Computed values

formula, space group, theory, remark, formation energy [eV per atom]
triclinic FeVSb2O8F2, "P-1, #2", WC, -, -1.64
orthorhombic AgPt2CoAl4, "Cmmm, #65", BLYP, doubtful: it includes the strain energy of another functional's geometry, -0.56
trigonal RuCuCo, "P3m1, #156", PBEsol, -, 0.19
orthorhombic Y2PbSi, "Amm2, #38", HSE06, doubtful: it includes the strain energy of another functional's geometry, -0.70
Zn3InAlSe6, R3, HSE06, -, -0.85
tetragonal Hf5MnRh4, "P4/mmm, #123", PET-OMat-S (machine-learned potential), -, -0.75
tetragonal CaMgSn2Al, "I-4m2, #119", MACE-MPA-0 (machine-learned potential), -, -0.26
tetragonal Sr2TaO4, "I4/mmm, #139", MACE-MPA-0 (machine-learned potential), -, -2.97
orthorhombic ZrV2N, "Cmmm, #65", WC, -, -0.81
orthorhombic Ca2HfZr3Ir4, "C222, #21", r²SCAN, -, -0.82
monoclinic In4Bi3PS4, "Cm, #8", mBEEF, doubtful: it includes the strain energy of another functional's geometry, -0.33
orthorhombic Ag6Cu2Zn, "Fmmm, #69", r²SCAN, -, 0.04